Relaxed structures from a DFT study of interstitial H near the interface of SiO2 on Si(001) (model 2)

They can include metastable forms and reference structures, such as a clean host or a free molecule. Learned potentials proposed many of the starting structures, and made any amorphous part.

A periodic cell (H13O168Si334, net moment 1 μB), relaxed in HSE06:
515
Lattice="12.1738 12.1738 0 -12.1738 12.1738 0 0.0833 -0.0539 29.9199" pbc="T T T"
H -0.076 8.157 0.072
H -0.075 20.333 0.072
Si -3.128 6.942 0.232
Si -3.127 19.114 0.227
Si -5.144 10.745 0.553
Si 7.029 10.742 0.553
Si 4.106 5.252 0.682
O -4.339 7.924 0.694
O 7.835 7.921 0.69
Si 4.104 17.424 0.687
Si -11.243 12.576 0.836
Si 0.932 12.578 0.839
O -3.577 17.74 0.95
O -3.578 5.569 0.955
Si -2.122 3.007 1.112
O 3.889 6.8 1.087
Si -1.03 7.746 1.114
Si -2.121 15.182 1.11
O 3.885 18.972 1.09
Si -1.031 19.92 1.111
Si 0.011 4.096 1.238
O -10.131 11.425 1.17
O 2.043 11.426 1.171
H -8.647 13.399 1.161
H 3.526 13.397 1.17
Si -7.26 13.929 1.241
Si 4.913 13.926 1.247
Si 0.012 16.271 1.239
Si -1.263 11.638 1.285
Si 10.91 11.635 1.283
O 2.984 9.097 1.908
O 2.986 21.272 1.907
Si -4.864 8.845 1.961
Si 7.31 8.841 1.96
Si -6.022 12.223 2.227
Si 6.152 12.219 2.229
Si 1.128 2.334 2.307
Si -3.442 4.588 2.257
Si 1.128 14.51 2.309
Si -3.442 16.763 2.255
Si 3.542 7.651 2.434
Si -7.434 15.931 2.38
Si 4.739 15.93 2.384
Si 3.541 19.826 2.435
Si -0.13 6.064 2.485
Si -1.183 9.648 2.485
Si -9.661 10.561 2.472
Si 2.513 10.56 2.474
Si -2.253 13.322 2.498
Si 9.922 13.319 2.498
Si -0.131 18.24 2.484
Si -1.184 21.82 2.485
Si -6.587 8.008 3.525
Si 5.587 8.004 3.526
Si -3.146 9.191 3.635
Si 9.028 9.186 3.635
Si -7.819 11.496 3.624
Si 4.356 11.493 3.627
Si -4.245 12.836 3.649
Si 7.932 12.829 3.649
Si -5.438 16.444 3.551
Si 6.736 16.444 3.552
Si 2.956 3.002 3.684
Si 1.791 6.673 3.715
Si 2.955 15.177 3.688
Si 1.79 18.849 3.715
Si -1.905 5.456 3.841
Si 0.635 10.219 3.842
Si -1.906 17.632 3.84
Si 0.634 22.389 3.841
Si -0.527 1.81 3.885
Si -0.529 13.989 3.886
Si -6.045 6.127 4.905
Si 6.128 6.124 4.908
Si -7.238 9.719 5.029
Si 4.938 9.714 5.032
Si -3.686 10.997 5.028
Si 8.491 10.99 5.03
Si -8.496 13.338 4.98
Si 3.677 13.337 4.981
Si 7.309 14.646 4.998
Si -4.868 14.651 5.003
Si 2.39 4.833 5.056
Si -2.54 7.352 5.054
Si 0.044 12.106 5.134
Si 2.388 17.009 5.056
Si -2.541 19.524 5.058
Si 0.047 24.275 5.135
Si -1.203 3.65 5.168
Si 1.221 8.425 5.178
Si -1.205 15.829 5.17
Si 1.218 20.598 5.18
Si 4.289 5.475 6.314
Si 4.288 17.652 6.31
Si -4.322 6.705 6.412
Si -0.677 7.887 6.436
Si -9.073 9.092 6.408
Si 3.102 9.091 6.411
Si -5.473 10.365 6.413
Si 6.705 10.355 6.416
Si -1.842 11.543 6.407
Si 10.337 11.531 6.409
Si -10.28 12.733 6.419
Si 1.889 12.738 6.42
Si -6.689 14.004 6.358
Si 5.489 13.997 6.351
Si -3.065 15.208 6.436
Si 9.111 15.2 6.432
Si -4.322 18.873 6.417
Si -0.678 20.056 6.441
Si 0.617 4.266 6.49
Si 0.614 16.445 6.493
Si 3.681 7.267 7.749
Si -6.081 12.189 7.746
Si 6.095 12.181 7.742
Si -7.292 15.831 7.724
Si 4.886 15.829 7.707
Si 3.677 19.444 7.746
Si 1.251 2.393 7.771
Si -3.673 4.87 7.76
Si -0.032 6.087 7.814
Si -4.9 8.535 7.77
Si 7.277 8.525 7.779
Si -1.243 9.731 7.776
Si -9.694 10.916 7.775
Si 2.477 10.92 7.771
Si -2.437 13.369 7.767
Si 9.739 13.357 7.763
Si 1.245 14.572 7.773
Si -3.675 17.045 7.776
Si -0.035 18.261 7.825
Si -1.239 21.895 7.788
Si -0.589 1.77 9.114
Si 3.066 3.032 9.116
Si -1.856 5.461 9.145
Si 1.831 6.712 9.117
Si -6.713 7.917 9.131
Si 5.463 7.91 9.139
Si -3.072 9.13 9.121
Si 9.108 9.11 9.134
Si 0.611 10.337 9.104
Si -7.886 11.567 9.119
Si 4.287 11.568 9.113
Si 7.925 12.743 9.111
Si -4.255 12.763 9.115
Si -0.596 13.957 9.125
Si 3.074 15.206 9.099
Si -5.487 16.422 9.136
Si 6.69 16.418 9.117
Si 1.831 18.889 9.122
Si 0.619 22.499 9.114
Si -1.856 17.633 9.164
Si -1.228 3.598 10.446
Si 7.295 14.555 10.448
Si 2.459 17.041 10.434
Si 2.442 4.871 10.45
Si -6.071 6.096 10.462
Si 6.101 6.096 10.488
Si -2.457 7.32 10.469
Si 1.211 8.538 10.487
Si -7.305 9.756 10.49
Si 4.856 9.754 10.482
Si 8.52 10.93 10.498
Si -3.648 10.955 10.492
Si 0.017 12.135 10.505
Si -8.514 13.367 10.488
Si 3.665 13.375 10.477
Si -4.885 14.563 10.475
Si -1.235 15.777 10.477
Si -2.444 19.486 10.503
Si 1.224 20.708 10.512
Si 0.013 24.297 10.506
Si 0.598 4.247 11.771
Si 4.269 5.48 11.816
Si -4.264 6.733 11.834
Si -0.646 7.947 11.827
Si 3.021 9.188 11.845
Si -5.478 10.371 11.838
Si 6.677 10.357 11.838
Si 5.49 13.955 11.836
Si -3.068 15.15 11.837
Si 9.121 15.134 11.791
Si 0.631 16.415 11.762
Si 4.283 17.651 11.801
Si -9.128 9.182 11.866
Si -1.813 11.522 11.871
Si 10.361 11.491 11.873
Si -10.323 12.724 11.868
Si 1.86 12.734 11.861
Si -6.697 13.952 11.858
Si -4.261 18.907 11.866
Si -0.627 20.111 11.867
Si 1.235 2.431 13.116
Si -3.672 4.824 13.061
Si -0.074 6.075 13.091
Si 3.659 7.342 13.117
Si 1.266 14.61 13.121
Si 4.926 15.819 13.139
Si -3.685 17.013 13.128
Si 0.008 18.23 13.1
Si 3.71 19.505 13.127
Si -4.816 8.602 13.203
Si 7.32 8.593 13.224
Si 6.019 12.124 13.243
Si -2.445 13.329 13.229
Si 9.707 13.312 13.188
Si -7.275 15.818 13.159
Si -1.202 9.728 13.3
Si 2.425 10.939 13.335
Si -6.135 12.125 13.263
Si -1.203 21.891 13.346
Si -9.743 10.936 13.35
Si 1.763 6.742 14.341
Si -0.586 1.79 14.433
Si -1.91 5.424 14.434
Si -1.801 17.494 14.399
Si 1.845 18.896 14.378
Si 3.068 3.018 14.468
Si 5.474 7.943 14.504
Si -6.641 7.964 14.5
Si -0.531 13.96 14.465
Si 3.12 15.18 14.457
Si -5.46 16.434 14.544
Si 6.744 16.456 14.496
Si -4.296 12.698 14.595
Si 7.843 12.754 14.558
Si -3.037 9.172 14.687
Si 9.049 9.319 14.699
Si 0.587 10.339 14.741
Si -7.901 11.493 14.747
Si 4.264 11.482 14.736
Si 0.61 22.507 14.781
Si 2.382 4.927 15.625
Si 2.625 17.121 15.642
Si -1.264 3.584 15.753
Si 5.948 6.087 15.796
Si -5.805 6.204 15.79
Si -2.773 7.112 15.837
Si 7.381 14.647 15.827
Si -1.109 15.762 15.816
O -2.982 20.308 15.825
Si 1.114 8.344 15.939
Si 3.676 13.438 15.942
Si -8.514 13.453 15.942
Si -4.768 14.616 15.857
Si -0.032 0.146 16.003
Si -0.001 12.296 16.012
Si 1.308 20.534 15.982
Si 4.838 9.549 16.107
Si -7.257 9.578 16.114
Si -3.665 10.994 16.146
Si 8.431 11.097 16.135
Si -2.301 18.86 16.162
O -4.295 6.651 16.41
Si 0.522 4.448 16.935
Si 3.949 5.99 16.988
Si 0.776 16.59 16.971
Si 4.27 18.181 17.009
Si -0.714 7.275 17.105
H -3.225 18.108 17.057
Si -2.05 12.453 17.228
Si 10.089 12.479 17.225
Si 5.571 14.149 17.172
Si -6.624 14.172 17.183
Si -2.797 14.785 17.169
Si 9.315 14.779 17.172
Si -0.304 19.354 17.243
Si 3.138 8.235 17.262
Si 1.835 13.007 17.345
Si -10.389 13.092 17.325
Si 3.315 20.389 17.284
Si -5.392 9.99 17.544
Si 6.74 9.956 17.514
O -0.095 5.838 17.576
O 0.398 17.98 17.785
O -6.906 15.542 18.01
O 5.361 15.497 18.057
H 2.225 11.837 18.171
H -10.019 11.969 18.221
O 6.029 13.002 18.216
O -6.198 13.056 18.273
Si 1.433 2.996 18.496
O -0.853 8.071 18.503
Si 1.549 15.078 18.522
O -3.057 3.357 18.641
O -3.033 15.536 18.631
O -0.693 20.184 18.574
Si 4.213 4.406 18.662
Si 4.311 16.551 18.688
O 2.954 8.524 18.872
O 3.04 20.659 18.887
O 2.863 3.585 19.036
O 10.055 10.134 19.049
Si -6.153 11.633 19.017
Si 6.007 11.598 18.999
O 2.966 15.71 19.043
O -2.232 10.17 19.158
Si 7.352 8.402 19.31
O -3.267 20.032 19.333
O -3.334 7.873 19.445
Si -4.882 8.423 19.363
Si 10.518 11.649 19.36
Si -1.667 11.665 19.389
O 6.317 7.144 19.484
O -5.912 7.158 19.507
Si -1.915 8.649 19.545
Si -1.843 20.795 19.499
O -7.63 11.358 19.628
O 4.519 11.394 19.615
O 0.459 2.926 19.786
O 0.538 15.073 19.789
O -0.096 23.917 19.835
O -0.101 11.711 19.853
O 4.872 4.975 20.021
O 4.914 17.115 20.074
O 7.045 11.677 20.243
Si -3.243 15.389 20.233
Si 8.903 15.352 20.24
O -5.104 11.724 20.252
Si 2.943 8.33 20.481
H 7.181 9.219 20.531
O 7.908 14.114 20.502
O -4.251 14.166 20.515
Si 2.955 20.481 20.496
Si 5.408 6.379 20.605
H -5.107 9.245 20.572
O -2.518 12.245 20.638
O 9.631 12.155 20.617
Si 5.4 18.541 20.649
O -9.833 12.187 20.806
O 2.329 12.213 20.807
O -1.861 2.84 20.946
O 4.109 7.295 20.946
O -1.818 15.076 20.916
O 1.454 20.08 20.94
O -3.918 4.466 20.981
O 1.466 7.884 20.962
O -1.166 8.663 20.963
Si -8.51 11.256 20.974
Si 3.651 11.279 20.966
Si -4.039 12.65 21.023
Si 8.122 12.595 21.007
O -3.899 16.675 20.972
O 4.081 19.42 21.005
O -1.193 20.835 20.969
Si -0.278 2.748 21.199
O -8.919 9.72 21.2
O 3.234 9.743 21.184
Si -11.412 12.116 21.168
Si 0.754 12.116 21.18
Si -0.242 14.933 21.187
Si 0.041 7.906 21.729
Si 0.033 20.087 21.718
O 0.2 1.322 21.784
O -0.462 6.379 21.824
O 0.177 13.494 21.784
O -0.449 18.553 21.813
O -5.836 5.993 21.923
O -5.857 18.154 21.895
O -7.619 11.696 22.236
O 4.544 11.709 22.231
O 0.101 3.858 22.288
O 0.64 10.983 22.296
O 0.149 16.039 22.277
Si 7.351 16.95 22.302
Si -4.821 16.96 22.288
O 0.624 23.15 22.274
H -4.217 12.514 22.469
H 7.952 12.465 22.455
O -5.577 15.591 22.736
O 6.581 15.589 22.746
Si -0.174 5.286 22.961
Si -0.16 17.461 22.951
O 0.127 8.636 23.18
O 0.124 20.81 23.173
O -3.921 5.205 23.582
Si 0.052 10.209 23.565
O -3.927 17.396 23.573
Si 0.049 22.384 23.554
O 1.143 5.771 23.733
O -7.187 13.738 23.729
O 4.978 13.738 23.746
O 1.143 17.958 23.74
O -1.459 10.74 23.806
O 10.713 10.742 23.806
Si -7.561 12.176 23.77
Si 4.605 12.176 23.769
O -1.365 5.299 24.033
O -1.365 17.46 24.007
Si -6.059 14.821 24.078
Si 6.111 14.817 24.09
O -9.009 11.923 24.441
O 3.159 11.917 24.441
Si -2.753 4.788 24.629
O -6.447 11.393 24.621
O 5.723 11.388 24.612
Si -2.756 16.968 24.614
O -2.631 15.357 24.749
O -2.621 3.178 24.761
O -3.962 10.623 24.791
O 8.21 10.626 24.792
O -4.845 14.047 24.835
O 7.333 14.044 24.833
O 0.98 22.679 24.849
O 0.975 10.5 24.867
O 3.223 5.228 25.034
O 5.598 6.354 24.959
O -5.852 8.874 24.971
O 6.322 8.874 24.968
Si -2.447 11.096 25.036
Si 9.727 11.093 25.037
O 3.224 17.394 25.036
O 5.597 18.525 24.965
O -6.71 15.918 25.053
O 5.47 15.915 25.072
Si 1.64 5.403 25.208
O -2.523 12.712 25.222
O 9.653 12.709 25.23
Si 1.642 17.578 25.211
Si -5.445 10.385 25.36
Si 6.726 10.386 25.357
Si -3.344 14.092 25.449
Si 4.735 5.096 25.495
Si -9.786 10.987 25.494
Si 2.387 10.985 25.501
Si 8.832 14.088 25.455
Si 4.734 17.267 25.504
O 0.969 3.981 25.639
O 0.967 16.156 25.638
Si -6.14 7.596 25.895
Si 6.036 7.596 25.891
O -8.873 9.716 25.899
O 3.303 9.716 25.903
O -2.992 5.466 26.083
O -2.987 17.646 26.07
O 1.261 6.622 26.207
O -1.86 10.197 26.241
O 10.312 10.189 26.239
O 1.268 18.795 26.215
O -9.272 14.622 26.572
O 2.901 14.627 26.572
O -4.818 7.236 26.748
O 7.359 7.236 26.742
Si 1.373 2.912 26.793
Si 1.372 15.088 26.793
O 0.442 1.564 26.852
O -7.338 7.904 26.931
O 4.838 7.902 26.93
O -10.042 11.763 26.883
O 2.136 11.765 26.889
O 0.443 13.738 26.855
O -5.513 10.543 26.988
O 6.655 10.546 26.985
O -3.402 14.386 27.034
O 8.763 14.383 27.038
O 4.738 5.143 27.11
O 4.734 17.319 27.119
H -8.557 14.813 27.183
H 3.614 14.813 27.188
Si -3.913 6.019 27.293
Si -8.453 8.998 27.295
Si 3.722 8.994 27.296
Si -3.908 18.193 27.284
O -0.16 8.509 27.512
O -0.16 20.681 27.513
Si 1.081 7.432 27.598
Si -1.047 9.882 27.588
Si 1.083 19.608 27.602
Si -1.049 22.053 27.587
Si -11.278 12.406 27.689
Si 0.899 12.408 27.693
O -4.874 16.976 27.767
O 7.296 16.976 27.777
O 2.418 8.291 27.936
O -0.166 11.211 27.875
O 2.417 20.472 27.939
O -0.171 23.384 27.871
O -6.752 15.082 28.096
O 5.418 15.081 28.103
O 1.157 3.695 28.172
O 1.154 15.873 28.171
Si -6.407 16.672 28.156
Si 5.762 16.671 28.163
O -7.755 10.041 28.33
O 4.419 10.036 28.334
O -6.686 12.458 28.29
O 5.483 12.456 28.294
Si -6.346 10.861 28.369
Si 5.826 10.86 28.37
O -3.046 6.584 28.545
O -2.884 12.331 28.53
O 9.286 12.328 28.532
O -3.044 18.755 28.539
Si -3.304 13.892 28.552
Si 8.865 13.889 28.556
O 0.908 6.281 28.741
O 0.911 18.458 28.747
O -2.169 9.793 28.776
O -2.171 21.964 28.775
Si -6.321 13.839 29.056
Si 5.848 13.836 29.061
O -10.903 12.903 29.187
O 1.272 12.906 29.19
Si 1.3 4.797 29.319
O -4.729 13.981 29.3
O 7.441 13.976 29.305
Si 1.3 16.971 29.321
O -2.323 2.652 29.425
O -2.319 14.828 29.423
Si -2.779 11.093 29.606
Si 9.393 11.09 29.607
O -6.7 17.292 29.609
O 5.473 17.291 29.616
O 2.861 4.745 29.796
O 2.861 16.915 29.797
